Computed values

At the LAK on r2SCAN geometries level, a Ga atom (bonded to 4 O; 3.71 Å from the defect) at interstitial H (charge -1; as H on metal; nearest metals Ga at 1.5 Å, Ga at 2.7 Å, Ga at 2.8 Å, Ga at 2.9 Å and Ga at 3.1 Å) in amorphous indium-gallium oxide (1:5 In:Ga) (remark: such values missed their lab check; a learned potential made the glass; usually not the lowest form at this charge) shows a ⁷¹Ga NMR quadrupolar coupling parameter C_Q of 19.1 MHz.
At the r²SCAN level, vanadium diffusing by the vacancy mechanism in NbAl3 [I4/mmm, #139] (occupying the Al lattice site, associated with a missing Al atom) (remark: this method missed its lab check; an upper bound) shows an activation energy for diffusion with a frozen-in vacancy concentration of 1.12 eV.
At the r²SCAN level, an O atom (neighbours Zn at 1.90 Å (which has 4 O), Zn at 1.95 Å (4 O), Zn at 1.95 Å (3 O), Zn at 2.11 Å (4 O); 3.54 Å from the defect) at an O vacancy (charge +1; the missing O was bonded to 4 Zn; nearest metals Zn at 1.8 Å, Zn at 2.1 Å, Zn at 3.1 Å, Zn at 3.2 Å and In at 3.4 Å) in amorphous In-Ga-Zn-O (In:Ga:Zn = 1:1:4) (remark: a learned potential made the glass; it may ionize in a larger cell; this form is never the stable one in HSE06) shows a s-like net spin within the atom's PAW radius of 0.005 electrons and a l = 1 projected spin population in the atom's PAW augmentation sphere of 0.045 electrons.
At the HSE06 level, N on O's site next to Sc on Hf's site in HfZrO4 [Pc] (polar orthorhombic phase, Hf and Zr in alternate (001) planes, charge +3, spin 1/2, on the O site with 2 Hf and 1 Zr at a mean 2.11 Å, about C1 symmetry, nucleus: O with 1 N at 1.34 Å, 1 Sc at 2.14 Å, 1 Zr at 2.37 Å and 1 Hf at 2.85 Å, 1.34 Å from the atom with the most spin) shows a local p-channel spin population (PAW-sphere projection) of 0.152 electrons.
According to PW6B95-D3(BJ)//ωB97X-D3(BJ), the gas-phase oxidative addition CuCp + SiH2Cl2 → Cu(SiH2Cl)CpCl (remark: the same calculation in ωB97M-V missed its lab check on transition metals' reaction enthalpies; a species has a lower, rearranged form; the bond is only partly broken in the product) has a reaction enthalpy ΔHr (298 K) of -47.6 kJ mol⁻¹.
According to r2SCAN+rVV10 on r2SCAN geometries, an additional iridium atom in the amorphous Nb2O5 matrix (in charge state +1, EF = (E_VBM + E_CBM)/2, averaged over the most favourable site per cell) (remark: not checked against measurements; a learned potential made the glass; the glass settled further in some cells) has an incorporation energy with respect to bulk Ir of 1.32 eV and a solution energy with a gas-phase Ir atom as reference of -6.26 eV.
At the transition-state theory on HSE06-D3(BJ)//r2SCAN+rVV10 with a CCSD(T) cluster correction level, the etch step (*Si)3SiCl + H2O(g) → (*Si)3Si(OH) + HCl(g) (H2O replacing Cl) on Cl-Si(111) surface with each top Si atom singly terminated (1.15 nm² supercell) (remark: r2SCAN+rVV10 missed its lab check on barriers) shows a common logarithm of the rate in s⁻¹ per empty site for crossing the barrier from the gas at 1 Torr and 25 °C of -18.6, a common logarithm of the rate in s⁻¹ per empty site for crossing the barrier from the gas at 1 Torr and 250 °C of -10.0 and a common logarithm of the rate in s⁻¹ per empty site for crossing the barrier from the gas at 1 Torr and 600 °C of -5.3.
At the r2SCAN+rVV10 level, tetragonal P42/nmc ZrO2 co-doped with Y on 3.12% of cation sites and Cl on 1.56% of anion sites (zero external stress, random alloy modelled by one Zr31YO63Cl SQS) (remark: not checked against measurements) shows a pseudocubic short-axis length of 5.116 Å, an intermediate pseudocubic lattice constant of 5.118 Å and a longest pseudocubic lattice constant of 5.248 Å.
At the r2SCAN with semicore states level, an In atom (bonded to 6 O at 2.06 to 2.39 Å) in amorphous indium-gallium oxide (2:1 In:Ga) (melt-quench model no. 7, without defects) (remark: such values missed their lab check, which had only other elements; a learned potential made the glass; the sign means little, as η is near 1) shows a C_Q(¹¹⁵In) of -286 MHz.
At the B3LYP-D4/C-PCM with no outer waters level, aqueous [Cu(H2O2)(O2)(H2O)4]⁺ (octahedral, triplet, ligand bound by 1 O and 1 OH, protonated at O and coordinated O; ligand, in any protonation state: peroxide) (remark: a ligand is largely a radical, so the oxidation state is only formal) shows a highest harmonic vibrational frequency of 3836 cm⁻¹.
At the r2SCAN molecular dynamics level, one impact of a neutral 25 eV Xe atom on (2×1)-O phase on Mo(110), with half a monolayer of O in threefold hollow sites (normally incident, aim offset 0.1 Å from the highest Mo atom, line passing O (1.1 Å above the top) at 1.77 Å and O (1.1 Å above the top) at 1.78 Å, slab 0 K, depth origin at the host's highest atom, increasing downward, negative above) (remark: one trajectory, not a mean) shows an instantaneous slab kinetic energy (t = 486.2 fs) of 5.95 eV and an instantaneous slab kinetic energy (t = 654.2 fs) of 5.33 eV.
At the transition-state theory on r2SCAN+rVV10 level, the reaction O-Ti(OEt)3* + H2O → O-Ti(OH)(OEt)2* + EtOH (co-reactant's ligand exchange; following O-H* + Ti(OEt)4 → O-Ti(OEt)3* + EtOH; the grafted Ti is bonded to one O of the surface) on low-cristobalite SiO2(101) carrying 4.9 single (Q³) SiOH groups per 100 Å² (1.63 nm² surface cell) (remark: this method missed its lab check on barriers; the products lie above the transition state) shows a log_10 k(100 °C) for barrier crossing by the adsorbed reactant (k in s⁻¹) of 10.3, a log_10 k(200 °C) for barrier crossing by the adsorbed reactant (k in s⁻¹) of 10.8, a log_10 k(300 °C) for barrier crossing by the adsorbed reactant (k in s⁻¹) of 11.1 and a log_10 k(400 °C) for barrier crossing by the adsorbed reactant (k in s⁻¹) of 11.3.
According to DD-RSH-CAM, F in an interstitial position (F_{i}) in zircon-type ZrSiO4 has a shortest F–Si bond length, q = +1 of 1.60 Å and a shortest F–Zr bond length, q = -1 of 2.15 Å.
At the rev-vdW-DF2 level, an ordered monolayer of the phosphonic acid C6H7O3P (R-PO(OH)2 → RPO3H* + ½ H2, R = phenyl) on bare Ta(110) (remark: not checked against measurements; a small difference, which magnifies errors; at one density or more, a ring has leant over, and binds through its carbons; at one density or more, a proton has passed between the heads, so the equation gives their average form) shows a grafting energy per additional molecule between grafting densities of 3.72 and 4.35 nm⁻² (negative = favourable) of -1.0 eV.
At the transition-state theory with Eckart tunneling on PW6B95-D3(BJ)//ωB97X-D3(BJ) level, the protonolysis reaction Ti(CH3O)2I2(g) + CH3OH(g) → Ti(CH3O)3I(g) + HI(g) (remark: the same calculation in ωB97M-V missed its lab check on rates) shows a log10(k∞/cm³ molecule⁻¹ s⁻¹) at 100 °C of -15.4, a log10(k∞/cm³ molecule⁻¹ s⁻¹) at 200 °C of -15.3, a log10(k∞/cm³ molecule⁻¹ s⁻¹) at 300 °C of -15.2 and a log10(k∞/cm³ molecule⁻¹ s⁻¹) at 400 °C of -15.1.
According to LAK on r2SCAN geometries, an In atom (bonded to 6 O at 2.02 to 2.46 Å) in amorphous indium-zinc oxide (5:1 In:Zn) (melt-quench model no. 3, without defects) (remark: such values missed their lab check, which had only other elements; a learned potential made the glass) has a C_Q(¹¹⁵In) of 330 MHz.
According to r²SCAN, a Ga atom (bonded to 6 O; to 5 O without the defect; 2.52 Å from the defect) at interstitial H (charge -1; as a hydroxyl; nearest metals Ga at 2.3 Å, Ga at 2.5 Å, Ga at 2.7 Å, Ga at 2.8 Å and Ga at 3.0 Å) in a-Ga2O3 (remark: such values missed their lab check; a learned potential made the glass; metals trap two of the electrons; includes a lasting rearrangement of the glass; the sign means little, as η is near 1) has a ⁷¹Ga NMR quadrupolar coupling parameter C_Q of 16.7 MHz and an asymmetry parameter of the nuclear quadrupole interaction of 0.90.
According to PBE0-D3(BJ)//ωB97X-D3(BJ), the gas-phase reaction of cobalt acetylacetonate, Co(acac)2, with CH3 to form Co(CH3C(O)CHC(CH2)O)(acac) and CH4 (acac: acetylacetonate) (remark: the same calculation in ωB97M-V missed its lab check on activation energies) has an activation enthalpy at 298 K (from separated reactants, quintet path) of 22.7 kJ/mol.
According to optB88-vdW on rev-vdW-DF2 geometries, an ordered monolayer of the sulfonic acid C18H38O3S (R-SO3H → RSO3* + H*, R = octadecyl, H* on a surface anion) on bare MgO(100) (remark: not checked against measurements; a small difference, which magnifies errors) has a grafting energy per additional molecule between grafting densities of 3.25 and 3.79 nm⁻² (negative = favourable) of -2.3 eV and a grafting energy per additional molecule between grafting densities of 3.79 and 4.55 nm⁻² (negative = favourable) of -5.9 eV.
According to ωB97M-V with measured sublimation enthalpies and rev-vdW-DF2's formation energy of the solid, the reaction TaI5(g) + 3/2 [AlI3]2(g) + 7 H2(g) → Al3Ta(s) + 14 HI(g) (remark: this method missed its lab check) has a reaction enthalpy at 298 K of 11.05 eV.
At the PBEsol on HSE06 geometries level, Sn on Zn's site with added H (charge +3; 6.2 Å into the amorphous InGaZn4O7 from the interface; nearest its centre are O at 1.4 Å, O at 1.7 Å and Zn at 2.0 Å) in a stack of a-Al2O3-coated a-InGaZn4O7 (remark: atoms' shifts narrowly missed their lab check; one small model of the interface; includes a wider rearrangement of the stack) shows an initial-state shift in the 2p binding energy of one zinc atom caused by the defect centered 3.1 Å away of 1.00 eV, an initial-state shift in the 1s binding energy of one oxygen atom caused by the defect centered 3.2 Å away of 0.87 eV, an initial-state shift in the 2p binding energy of one zinc atom caused by the defect centered 3.4 Å away of 1.36 eV, an initial-state shift in the 1s binding energy of one oxygen atom caused by the defect centered 3.6 Å away of 0.81 eV, an initial-state shift in the 1s binding energy of one oxygen atom caused by the defect centered 3.8 Å away of 0.69 eV and an initial-state shift in the 2p binding energy of one zinc atom caused by the defect centered 3.9 Å away of 0.41 eV.
According to r2SCAN with a full core hole, an O atom (neighbours Zn at 1.92 Å (which has 4 O), In at 2.08 Å (5 O), In at 2.10 Å (6 O), Zn at 2.41 Å (5 O)) in amorphous indium-zinc oxide (1:1 In:Zn) (quenched configuration 6, free of defects, after an energy-lowering rearrangement, broadening width 1 eV, measured ZnO peak used as the energy calibration standard) (remark: not checked against measurements; a learned potential made the glass) has an O K-edge σ_abs at peak 1 of 3 of 1.03 Mb, a X-ray absorption cross-section σ at the 2nd of 3 O K-edge peaks of 0.62 Mb and an O K-edge XAS peak height (absolute cross section, 3rd of 3 peaks) of 0.40 Mb.
According to r2SCAN-D4//ωB97X-D3(BJ), the reactant complex of the gas-phase abstraction Al(CH3CH(CH3)O)(CH3)2 + O → Al(CH3CH(CH2)O)(CH3)2 + OH (triplet state) (remark: not checked against measurements) has a relative enthalpy at 298 K (vs. separated reactants) of -186.3 kJ mol⁻¹.
According to rev-vdW-DF2, Si2H6(ad) → 2 SiH3(ad) on Si-terminated Mo3Si(110), precovered with 5.9 I per nm² (1.35 nm² surface supercell) (remark: not checked against measurements; it may split as it lands; an adsorbed state may be short-lived) has a ΔEr (each adsorbed species calculated separately) of 0.68 eV.